Calculated properties

When a GaInAsSb(110) slab [P4mm, tetragonal] (10.8 Å slab) is calculated with r²SCAN+SOC, the electron work function is 4.3 eV.

We ran GGA-PBEsol on the (110) surface of Ca2ZnGa6 [C2/m] (20.1 Å film) and found that its electron work function is 3.3 eV.